Simulation summary

1. β-CSi, Au dopant on a Si site, 3C polytype, charge +1, spin 1, about C1 symmetry, nucleus: Au with 4 C at 2.10 to 2.12 Å, part of the defect, 2.12 Å from the atom with the most spin: PBEsol on HSE06 geometries (remark: the ground state is unsure) ∫(ρ↑ − ρ↓) dV over the atom's Voronoi cell 0.345 electrons
2. gaseous CoHF, name: fluorohydridocobalt: binary-encounter-Bethe (BEB) theory on G0W0 levels//ωB97X-D3(BJ) (remark: not checked against measurements) electron-impact TICS at 100 eV 5.21 Å², electron-impact TICS at 200 eV 4.78 Å², electron-impact TICS at 500 eV 3.27 Å², electron-impact TICS at 1000 eV 2.13 Å²
3. one additional He atom incorporated in an amorphous Ta4N5 matrix, in one cell, at the most stable site, with nearby atoms N 2.29, N 2.32, N 2.42, N 2.46, N 2.48, N 2.49, Ta 2.63, Ta 2.67, Ta 2.79, Ta 2.81, Ta 3.10, Ta 3.23, Ta 3.23 Å away, without zero-point energy: PBEsol on rescaled r2SCAN geometries (remark: not checked against measurements; a cell of the glass isn't fully settled; a learned potential made the glass) E_s at the lowest-energy site per atom, relative to gas-phase He 0.82 eV
4. AlGaSb2 (space group P-4m2), Mo dopant on a Ga site, chemically ordered alloy: DD-RSH-CAM no-phonon line energy for electron trapping by the defect in charge state +1 0.72 eV, lattice relaxation energy for electron capture by the +1 charge state 0.17 eV, mean phonon energy ħω for electron capture at q = +1 18 meV, lower-bound estimate of the Huang–Rhys parameter S for electron trapping in charge state +1 9.2, classical nonradiative multiphonon (NMP) barrier for electron capture in charge state +1 0.47 eV, emission peak energy for radiative electron capture in charge state +1 0.56 eV